Calculated properties

Cs2InCrI2Cl4 (I4/mmm)
functional: DFT (LDA)
remark: doubtful: it includes the strain energy of another functional's geometry
alloy formation enthalpy from the Fm3̄m parent compounds Cs₂InCrCl₆ and Cs₂InCrI₆: 31.43 meV per atom